Calculated properties

According to EAM (force field), Co2Cu2Ag3Al (P4mm) (remark: doubtful: it relaxed to a cell whose proportions differ from the given one's by over 8%) has a cell volume per atom of 14 Å³ per atom.
According to DFT (r2SCAN), Pt8CuAg3Ga4 (Immm) has a mean Ag–neighbor distance (12 nearest neighbors) of 2.798 Å.
At the SevenNet-l3i5 (machine-learned potential) level, Ba5Sr4Mg (P4/mmm) (remark: without LO-TO splitting) shows a highest Γ-point phonon frequency of 150 cm^-1.
At the r2SCAN+D3(BJ) level, the (11-20) facet of ZnGaAsS (R3m) (17.6 Å film) shows a VBM depth below vacuum of 5.5 eV.
At the hybrid DFT (HSE06) level, the neutral carbon self-interstitial in MgLa2CoC (P4/mmm) (30-atom cell, from the pure elements) (remark: doubtful: it includes the strain energy of another functional's geometry) shows a formation energy of -0.2 eV.
At the hybrid DFT (HSE06) level, a neutral As interstitial in Al8P7As (Pm) (32-atom cell) shows a calculated electronic gap between occupied and empty levels of 0.000 eV.
At the optB86b-vdW level, a silver dopant on a palladium site (site 1 of 7) in Pd14ZnAs (Amm2) (1 in 28) shows a density of states within about 0.4 eV of the Fermi energy of 1.083 states/eV per atom.
According to MS2, a neutral tungsten vacancy (next to 3 Se and 3 Te) in W3MoSe5Te3 (P1) (24-atom cell, from the pure elements) (remark: doubtful: it includes the strain energy of another functional's geometry) has a formation energy of 3.4 eV.
According to DFT (r2SCAN), La3Al4Sn2 (C2/m) has a density of states within about 0.4 eV of the Fermi energy of 0.360 states/eV per atom.
According to PET-OMat-S (machine-learned potential), a neutral H interstitial in Cu4Al3 (R-3) (28-atom cell, Al-rich) has a formation energy of 1.1 eV.
At the RS-DDH level, La substituting for Sr in BaSrS2O8 (P-3m1) (16.7% La) shows a calculated largest gap near E_F of 6.244 eV, a calculated electronic gap between occupied and empty levels of 2.359 eV, a cell spin magnetic moment of 1 μ_B and a largest atomic spin magnetic moment of 0.360 μ_B.
According to WC, the (10-10) facet of RhGe4 (P3121) (14.3 Å film) (remark: doubtful: it includes the strain energy of another functional's geometry) has a γ_surf of 1.2 J m-2.
According to BEEF-vdW, a neutral Ca-on-Rb antisite in Rb2CaNiF6 (Fm-3m) (30-atom cell) has a cell spin magnetic moment of 5 μ_B and a largest atomic spin magnetic moment of 1.628 μ_B.
At the DFT-PBEsol level, Sr2Bi3 (C2/m) shows a density of states within about 0.4 eV of the Fermi energy of 0.409 states/eV per atom.
At the hybrid DFT (HSE06) level, TlIn2WO3F3 (R3) shows a lowest photon energy hν with α ≥ 10 μm⁻¹ of 3.643 eV, an optical reflectivity at a wavelength of 589 nm of 13.55 %, a refractive index n (λ = 589 nm) of 2.165, an absorption index k at 589 nm of 0.000, a refractive index n (λ = 193 nm) of 1.768 and an absorption index k at 193 nm of 1.179.
According to DFT (r2SCAN), neutral iodine on the chlorine site in Cs2PdI2Cl4 (I4/mmm) (36-atom cell) has an average outward breathing displacement of the defect's nearest neighbours of 0.105 Å and a maximum host-atom displacement of 0.164 Å.
At the DFT (r2SCAN) level, the (100) facet of CaYSe2F (P4/nmm) (7.9 Å film) shows a calculated direct gap E_g,dir of 1.399 eV.
At the r2SCAN+D3(BJ) level, an indium dopant on a silicon site in SiS2 (P21/c) (1 in 12) shows an a of 6.299 Å, a lattice parameter b of 7.768 Å, a c-axis length of 5.904 Å, an average distance from the impurity site to the 4 nearest atoms of 2.458 Å and a relative variation of the volume per atom of 1.913 %.
According to PET-OMAD-S (machine-learned potential), La6C2N (C2/m) (remark: without LO-TO splitting) has a highest Γ-point phonon frequency of 356 cm^-1.
According to DFT (r2SCAN), a neutral platinum vacancy in LaRh2PtB (P4/mmm) (30-atom cell) has a density of states within about 0.4 eV of the Fermi energy of 0.228 states/eV per atom.
According to DFT (r2SCAN), a neutral Li vacancy in K2NaLiTe2 (P-4m2) (48-atom cell) has an average outward breathing displacement of the defect's nearest neighbours of 0.261 Å and a maximum host-atom displacement of 0.261 Å.
According to hybrid DFT (HSE06), a hafnium dopant on a titanium site in Ti2InN MAX phase (1 in 16) (remark: doubtful: the cell isn't fully relaxed) has a substitution energy of 0.4 eV.
At the DFT (r2SCAN) level, a gallium dopant on a cadmium site in Mg2Ag3Cd3 (P-6m2) (1 in 9) shows an a of 6.034 Å, a c-axis length of 4.743 Å, an average distance from the impurity site to the 12 nearest atoms of 2.961 Å and a relative variation of the volume per atom of -0.807 %.
At the DFT (r2SCAN) level, the (11-20) facet of YAgAl (P-6m2) (4.6 Å film) shows a mean distance to the closest neighbouring atom of 2.778 Å and a closest atom–atom distance of 2.668 Å.
According to HISS, YSc3CNS2 (C2/m) has a calculated E_g of 0.0 eV.
According to DFT-PBEsol, the (100) facet of ZrVSe4 (P21) (11.1 Å film) has a net spin moment of 0.2 μB/atom.
At the DFT (r2SCAN) level, Ni substituting for Au (site 5 of 6) in LaAu10Ag2 (P-1) (1 in 20) shows an a of 5.551 Å, a lattice parameter b of 7.233 Å, a c-axis length of 7.220 Å and a relative variation of the volume per atom of -0.784 %.
According to DFT-PBEsol, BaPd2Ga (Pmmn) has a lowest optical-branch frequency at the BZ center (negative for an imaginary mode) of 54.27 cm^-1.
According to DFT-PBEsol, SrCd6Zn4 (P-6m2) has a density of states within about 0.4 eV of the Fermi energy of 0.285 states/eV per atom.
At the DFT (LDA) level, Cd substituting for In in InGa2N3 (Pmn21) (1 in 4) (remark: doubtful) shows a cell spin magnetic moment of 0.000 μ_B and a largest atomic spin magnetic moment of 0.000 μ_B.
According to DFT-PBEsol, the (100) facet of Si2CGe (Fmm2) (12.2 Å film) has a VBM depth below vacuum of 4.8 eV.
According to DFT-PBEsol, KClF2 (R-3m) has an elastic modulus C11 of 24.01 GPa, an elastic modulus C12 of 12.53 GPa, an elastic modulus C13 of 14.73 GPa, an elastic modulus C33 of 29.07 GPa and an elastic modulus C44 of -1.00 GPa.